- Sr$_{2}$NbMoO$_{6}$ (P6$_{3}$/mmc): r2SCAN+rVV10 maximum local magnetic moment 1.02 μB, saturation magnetization 0.00 T, energy of the lowest non-ferromagnetic order relative to the ferromagnetic state -109 meV per magnetic atom
- Mg$_{5}$N$_{2}$TeCl$_{2}$ (I4/mmm): r2SCAN+rVV10, harmonic softest optical mode frequency at the Γ point (r2SCAN, negative for an unstable mode) 95 cm⁻¹, highest Γ-point phonon frequency without LO-TO splitting (r2SCAN) 546 cm⁻¹, lowest r2SCAN phonon frequency at zone-boundary points q = G/2 (negative if imaginary) 28 cm⁻¹, largest-magnitude imaginary frequency in the r2SCAN phonon spectrum (shown as negative, 0 if none) 0 cm⁻¹, upper limit of the r2SCAN phonon spectrum 627 cm⁻¹, centre of gravity of the r²SCAN vibrational density of states 270 cm⁻¹
- K$_{3}$ZnP$_{2}$H (Cm): r2SCAN V/N 32 A^3/atom
- Li$_{2}$MnTe$_{2}$ (P$\bar{4}$2m): r2SCAN magnetic moment per atom 0.0 Bohr magnetons per atom